Crystal; System; Theory; Remark; Result
zircon-type HfSiO4; germanium dopant on a hafnium site, charge -1, spin 1/2, about C2v symmetry, nucleus: O with 1 Si at 1.62 Å, 1 Ge at 2.10 Å and 1 Hf at 2.12 Å, 2.1 Å from the atom with the most spin, mean of 2 alike; HSE06; this charge is never the stable one; PAW-sphere p spin population of the atom 0.030 electrons
In-Ga-O in the amorphous phase (In:Ga at. ratio 3:1); "O atom (bonded to 2 In and 2 Ga; 3.39 Å from the defect) at an O vacancy holding one H (charge +1; as H on metal; the missing O was bonded to 1 In and 2 Ga; nearest metals Ga at 2.1 Å, In at 2.3 Å, Ga at 2.7 Å, Ga at 3.3 Å and In at 3.5 Å)"; r2SCAN; "such values missed their lab check; a learned potential made the glass"; "¹⁷O C_Q -1.77 MHz; electric field gradient asymmetry parameter 0.85"
In-Ga-O in the amorphous phase (In:Ga at. ratio 1:1); O atom (bonded to 3 In and 1 Ga at 2.14 to 2.25 Å), melt-quench model no. 3, without defects; HSE06 on r²SCAN geometries; "such values missed their lab check; a learned potential made the glass"; ¹⁷O C_Q 2.02 MHz
a-Si3N4 with an areal density of 4.3 per nm² for NH2 and 4.3 per nm² for NH; "reaction [C4H11N]* + MoCl5 → [C4H11N]·MoCl5 at a full inhibitor layer of butylamine (bound by BuNH2 → C4H11N*; 1.7 per nm²), lateral cell area: 1.16 nm²"; HSE06-D3(BJ)//r²SCAN+rVV10; "not checked against measurements; its edge-sharing tetrahedra may be unusually reactive; its electronic state is in doubt; one patch of a glass that a learned potential made; the slab has a lower form"; reaction energy to the adsorbed products, relative to the separated reactants -1.79 eV
amorphous In-Ga-Zn oxide (In:Ga:Zn = 3:1:2); "O atom (bonded to 4 In; 3.14 Å from the defect) at an O vacancy holding two H (charge +2; as one H on metal and a hydroxyl; the missing O was bonded to 2 In, 1 Ga and 1 Zn; nearest metals In at 2.0 Å, In at 2.2 Å, Ga at 2.2 Å, Zn at 2.9 Å and Ga at 3.4 Å)"; LAK on r²SCAN geometries; "such values missed their lab check; a learned potential made the glass"; ¹⁷O C_Q -1.56 MHz
(2×2) phase of fcc-site O on Ir(111) at 1/4 ML coverage; C atom (bonded to O and 2 C) of intact adsorbed acetylacetone (enol), adsorbate coverage of 0.98 per nm²; RPBE ΔSCF on r²SCAN+rVV10 geometries; "its lab check passed, but had no case like this; a bond of the surface opens"; C 1s core-level binding energy (CLBE, Fermi-level reference, aligned to one measured peak) 285.57 eV
gas-phase dissociation SiF(NMe2)⁺ → SiF⁺ + NMe2; -; ωB97M-V//ωB97X-D3(BJ); not checked against measurements; dissociation energy (T = 0 K) 2.42 eV
seventh transition state in the aqueous cleavage of the Si-N bond of Si(NH2)3-NH2 (a cluster model of silicon nitride) by water (helped by H2PO4⁻); "3 further explicit waters, etchant at 1 mol/L, associative path; at this point: Si-N breaks"; ωB97M-V/SMD//B3LYP-D4; -; "Wiberg bond index (WBI) for the Si-N bond to the departing group 0.06; intrinsic atomic orbital partial charge on the central silicon atom 1.81 e; IAO charge on the leaving N -0.87 e"
amorphous InGaZnO_x (In/Ga/Zn molar ratio 1/1/2); "Zn atom (bonded to 4 O; 3.31 Å from the defect) at interstitial H (charge -1; as a hydroxyl; nearest metals Zn at 2.5 Å, Zn at 2.5 Å, Zn at 2.6 Å, Ga at 2.7 Å and In at 2.8 Å)"; HSE06 on r²SCAN geometries; "such values missed their lab check; a learned potential made the glass; metals trap two of the electrons, and in HSE06 such forms are almost never as stable as charge +1; includes a lasting rearrangement of the glass"; C_Q(⁶⁷Zn) 22.8 MHz
Si(100)-(2×1), with one H on each dimer atom; band of the umbrella of CH3 bonded to Si (3 modes per cell) at the reacting site after the step Si-H* + SiMe3(NMe2) → Si-SiMe3* + HNMe2, 1.2 nm² cell; PBEsol; the product may have lower forms; intensity-weighted harmonic frequency ΣI_iω_i/ΣI_i 1199 cm-1
H2* → 2 H* on Al/Ni-terminated NiAl(110); -; rev-vdW-DF2; DFT didn't follow the whole path; "r‡(H–H), breaking bond 1.26 Å; magnitude of the imaginary vibrational wavenumber at the saddle point, slab kept rigid 952 cm-1; net Bader charge of the adsorbate at the transition state -0.26 e; ZPE(TS) − ZPE(reactant state) -0.02 eV"
second transition state in the aqueous cleavage of the Hf-N bond of Hf(NH2)3-NHHf(NH2)3 (a cluster model of a nitrogen-rich nitride of Hf) by HF with H3O⁺; "3 further explicit waters, etchant at 1 mol/L, its parts already together, a path on which the metal first binds the new group; at this point: Hf-N breaks"; B3LYP-D4/C-PCM; -; "d(Hf–N) for the bond to the leaving group 3.309 Å; imaginary frequency magnitude 86 cm-1"
gaseous Mg(thd); name: (2,2,6,6-tetramethyl-3,5-heptanedionato)magnesium; ωB97M-V//ωB97X-D3(BJ); not checked against measurements; "vertical ionization potential 6.04 eV; ionization energy (adiabatic) 5.74 eV; electron affinity at the fixed neutral geometry 0.53 eV; electron affinity E(optimized neutral) − E(optimized anion) 0.73 eV; VDE of the anion 0.90 eV"
amorphous InGaZnO_x (In/Ga/Zn molar ratio 10/1/1); O atom (bonded to 4 In at 2.12 to 2.43 Å), melt-quench model no. 1, without defects; HSE06 on r²SCAN geometries; "such values missed their lab check; a learned potential made the glass"; ¹⁷O C_Q 2.19 MHz
overall reaction Mo(CO)6(g) + 4 SiH3Cl(g) = MoSi2(s) + 2 SiCl2(g) + 6 CO(g) + 6 H2(g); -; CCSD(T) with measured sublimation enthalpies and rev-vdW-DF2's formation energy of the solid; -; ΔH_rxn(298 K) 3.52 eV
In-Ga-O in the amorphous phase (In:Ga at. ratio 1:2); O atom (bonded to 1 In and 2 Ga at 1.83 to 2.17 Å), melt-quench model no. 2, without defects; r²SCAN with semicore states; "such values missed their lab check; a learned potential made the glass"; ¹⁷O C_Q 4.94 MHz